Computed values

According to PBE+D3(BJ), V_Mo^{0} (site 2 of 4) in Mo4S3Se4Te (space group No. 156) (48-atom cell, μ_i = μ_i(pure element)) has a formation energy of 5.63 eV. According to PW91, V_Sb^{0} (8-fold site) in calcium diantimonide (space group No. 11) (antimony-rich, 24 atoms/cell) (remark: doubtful: it includes the strain energy of another functional's geometry) has a formation energy of 0.67 eV. According to PBE+D3(BJ), Te_i^{0} in Hf4SSe6Te (space group No. 6) (24-atom cell, μ_i = μ_i(pure element)) has a formation energy of 2.58 eV. According to SevenNet-0+D3(BJ) (machine-learned potential), V_Cd^{0} in Sr2PbO4-type cadmium stannate (28-atom cell, μ_i = μ_i(pure element)) has a formation energy of 4.25 eV. According to AM05, a neutral Cu interstitial in Al5N2P2As (space group R3m) (30-atom cell, from the pure elements) (remark: doubtful: it includes the strain energy of another functional's geometry) has a formation energy of 1.21 eV. At the DFT-PBEsol level, a neutral Si vacancy (next to 1 Mo, 2 Nb, 9 Si and 2 Ti) in TiNb2MoSi8 (space group C222) (24-atom cell, from the pure elements) shows a formation energy of 2.03 eV. At the DFT-PBEsol level, V_Si^{0} (next to 4 Si) in Si5C3 (space group No. 215) (silicon-rich, 32 atoms/cell) (remark: doubtful) shows a formation energy of 1.46 eV. At the SevenNet-0 (machine-learned potential) level, a neutral Ga vacancy (site 2 of 2) in defect chalcopyrite CdGa2Te4 (space group I-4) (35-atom cell, from the pure elements) shows a formation energy of 1.61 eV. According to vdW-DF-cx, a neutral Ta vacancy in Ta2O5 (space group Cmmm) (28-atom cell, Ta-rich) (remark: doubtful: it includes the strain energy of another functional's geometry) has a formation energy of 13.37 eV. At the DFT (LDA) level, neutral antisite K on the Rb sublattice in KRbSn2O3 (space group R-3m) (relative to the pure elements, supercell of 28 atoms) shows a formation energy of -0.04 eV. At the DFT-PBEsol level, a neutral Ge vacancy in Ge2SiN4 (space group I-42d) (28-atom cell, from the pure elements) shows a formation energy of 8.46 eV. According to SevenNet-l3i5 (machine-learned potential), Li_i^{0} in scandium indium nitride (Sc4InN5) (space group No. 12) (30-atom cell, μ_i = μ_i(pure element)) has a formation energy of 2.04 eV.